r²SCAN+rVV10 predicts that an orthorhombic (Pca2_1) HfO2(001) ferroelectric capacitor with Ti-terminated TiN(111) electrodes at zero bias (8 cation planes thick, rock-salt TiN strained to fit the film, abrupt single-domain model, polarization counted from cubic fluorite, with 1/2 O added for each outermost cation at its top interface, at the bottom electrode) (remark: this method missed its lab check; includes any change in the interface's bonding) has a change in electron Schottky barrier height on polarization reversal (P away from minus toward the electrode) of -0.24 eV and an effective screening length of -0.020 angstrom. r²SCAN+rVV10 predicts that antipolar orthorhombic Pbca HfO2 with an uncompensated oxygen-vacancy concentration of 3.12% of O sites (clamped to the polar phase's (001) plane at -2% biaxial strain, in its own lowest orientation, Hf32O62 cell) has a cell volume per cation of 32.87 Å3 and an average in-plane normal stress, (σ_1 + σ_2)/2, tension positive of 1.2 GPa. r²SCAN on HSE06 geometries predicts that a silver atom occupying a zinc lattice site next to a zinc vacancy (Ag_{Zn}–V_{Zn}) in wurtzite zinc oxide (charge 0, spin 1/2, about Cs symmetry, nucleus: O with 3 Zn at 2.01 Å, with the most spin) (remark: in a test radical the isotropic part was over 25% off the all-electron value) has a ¹⁷O isotropic hyperfine coupling constant of -74.3 MHz and an anisotropic ¹⁷O hyperfine coupling constant b (A∥ = a + 2b) of -88.8 MHz. DFT (PBEsol) gives the band of the O-C stretch of CH3 bonded to O (the lower in wavenumber of 2 such; one mode per cell) at the reacting site after the step O-Hf(OMe)3* + H2O → O-Hf(OH)(OMe)2* + MeOH (earlier: Hf(OMe)4 monomer binds at O-H and loses OMe as MeOH) on α-cristobalite SiO2(101) slab bearing 4.9 single silanols (≡Si-OH) per square nanometer of surface (1.6 nm² cell) (remark: not checked against measurements; the product may have lower forms; rough, from few k-points) an absolute IR intensity A per cell (E ∥ surface, both directions summed) of 260 km/mol. PBEsol ΔSCF on r²SCAN+rVV10 geometries gives a surface O atom (bonded to H and 3 La, and to Hf of the adsorbate; donating an H bond to O; 0.1 Å below the adsorbate-free surface's top heavy atom) beside the adsorbed product of the step O-Hf(NMe2)3* + H2O → O-Hf(NMe2)2(OH)* + HNMe2 (earlier: Hf(NMe2)4 binds at O-H and loses NMe2 as HNMe2) on hydroxylated hexagonal La2O3(0001), with 10.0 OH per nm² (coverage 0.83 per nm²) (remark: its lab check passed, but had no case like this; one of several forms of this termination; the surface is metastable, as it has a lower form; the substrate's O line converged slowly; the product may have lower forms; a little less sure, as it converged slowly) an O 1s binding energy shift relative to the substrate peak of 1.89 eV. transition-state theory on ωB97M-V//r²SCAN+rVV10 gives the reaction N-Zr(NEtMe)3* + NH3 → N-Zr(NH2)(NEtMe)2* + HNEtMe (co-reactant's ligand exchange; following N-H* + Zr(NEtMe)4 → N-Zr(NEtMe)3* + HNEtMe; the grafted Zr is bonded to one NH and one NH2 of the surface) on β-Si3N4(0001) with 6.0 NH2 and 6.0 NH per nm² (1.50 nm² cell) (remark: r2SCAN+rVV10 missed its lab check on barriers) a log10(k/s⁻¹) from the adsorbed state at 300 °C of 4.9 and a log10(k/s⁻¹) from the adsorbed state at 400 °C of 6.1. HSE06 ΔSCF predicts that a Si atom (bonded to 3 N at 1.73 to 1.78 Å and 1 Si at 2.44 Å; 1.4 Å from the defect's centre; 4.8 Å into the amorphous Si3N4 from the interface at the N face (000-1) of Al0.25Ga0.75N) at an N vacancy (charge +1; 5.3 Å into the amorphous Si3N4 from the interface at the N face (000-1) of Al0.25Ga0.75N) in a stack of Si3N4/Al0.25Ga0.75N system (polar Al0.25Ga0.75N orientations) (remark: atoms' shifts narrowly missed their lab check; one small model of the interface; includes a wider rearrangement of the stack; the frozen core made Si's shifts 12% too large in test molecules) has a change in the same atom's Si 2p binding energy on introducing the defect of -0.34 eV. r²SCAN+rVV10 with HSE06 band edges gives Ta on Mg's site in MgZnSe2 (P-4m2) (an ordered alloy) (remark: spin-orbit coupling matters here, and is left out; less sure for a partly filled d or f shell; a charge may not be stable; the host's gap may be too narrow) a (+/0) CTL above the VBM of 2.78 eV, a donor ionization energy (+/0) of 0.16 eV, an acceptor ionization energy (0/−) of 2.92 eV and a (0/−) CTL below the CBM of 0.03 eV. TASK gives Ga vacancy near the interface of coherently strained Al0.25Ga0.75N on GaN(0001) (1.6 Å into the Al0.25Ga0.75N from interface 1, the Ga face, (0001), of GaN against Al0.25Ga0.75N, at a site bonded to 4 N) (remark: one site in one model; one charge is only metastable; the defect moves or rebonds away from this site; a broken-symmetry spin state; the same calculation in HSE06 missed its lab check) an E_t − E_v (+2/+1), GaN of -0.11 eV. B3LYP-D4/C-PCM predicts that the intermediate in the aqueous cleavage of the Si-C bond of SiF3-CH=CH2 (a cluster model of a low-k film, as made or after a plasma) by acid hydrolysis with H3O⁺ (3 further explicit waters, etchant at 1 mol/L, associative path; at this point: adduct) has a d(Si–C) for the bond to the leaving group of 1.848 angstrom, a Si–O bond distance (new bond) of 2.007 angstrom and a ∠(new ligand–central atom–leaving group) of 87 degrees. transition-state theory on r²SCAN+rVV10 gives the etch step (*N)(*O)2Si(NH2) + HF(g) + H2O(g) → (*N)(*O)2SiF + H2O(g) + NH3(g) (HF replacing NH2, with H2O as the proton's relay) on a-Si2N2O slab carrying 1.7 NH2, 3.4 OH and 3.4 NH per nm² of surface (at the Si that starts bonded to O at 1.63, O at 1.64, N at 1.71 and N at 1.72 Å, whose 1.71 Å bond breaks, 1.18 nm² cell) (remark: this method missed its lab check on barriers; its edge-sharing tetrahedra may be unusually reactive; one patch of a glass that a learned potential made; one site of one small amorphous model; the products lie above the transition state; the surface is metastable, as it has a lower form) a log10(k/s⁻¹) for barrier crossing from the adsorbed state at 25 °C of 0.2, a log10(k/s⁻¹) for barrier crossing from the adsorbed state at 250 °C of 5.0 and a log10(k/s⁻¹) for barrier crossing from the adsorbed state at 600 °C of 7.5. PBEsol ΔSCF on HSE06 geometries gives an N atom (bonded to 2 Si at 1.72 to 1.77 Å and 1 Ga at 1.97 Å; 0.0 Å from the defect's centre; 1.3 Å into the amorphous Si3N4 from the interface at the Ga face (0001) of GaN) at an N dangling bond (backed by two Si and one Ga) (charge -1; 1.3 Å into the amorphous Si3N4 from the interface at the Ga face (0001) of GaN) in a stack of Si3N4 on the polar faces of GaN (remark: atoms' shifts narrowly missed their lab check; one small model of the interface) a change in the same atom's N 1s binding energy on introducing the defect of -1.90 eV, an initial-state contribution to the N 1s core-level shift relative to the same atom without the defect of -1.70 eV and a final-state (screening) contribution to the N 1s binding energy shift relative to the same atom in the defect-free structure of -0.20 eV.